Computed values

Formula, Space group, Functional, Result
C₁₄H₁₄Cl₄O, P1̄, r²SCAN+rVV10, mean C Bader volume 7.1 Å^3; mean H Bader volume 6.2 Å^3; mean O Bader volume 19.3 Å^3; mean Cl Bader volume 28.3 Å^3
PdPuO₄, P2₁/c, DFT-HSE06, theoretical VBM–CBM gap 1.8 eV